Computed values

With r²SCAN+rVV10, we obtain for PdPtSi (P4/nmm) a calculated band gap of 0.0 eV.